{"compound": "Si–O bond cleavage in Si(OH)3-OAs(OH)2 (a cluster model of As-doped oxide) by H2F3⁻ in aqueous solution", "system": "1 M etchant, 3 more waters treated explicitly, associative channel", "method": "PBE0-D3(BJ)/SMD//B3LYP-D4", "remark": "this method missed its lab check; in ωB97M-V/SMD it lies below a neighboring minimum, so is no barrier from that side", "Gibbs energy of the third transition state relative to the separated reactants (Si-O breaks and H transfer, 25 °C) [kJ/mol]": 26.1}